Simulation summary

barium copper germanide (BaCuGe) in P-6m2 by PET-OMat-S (machine-learned potential) => formation energy -0.35 eV per atom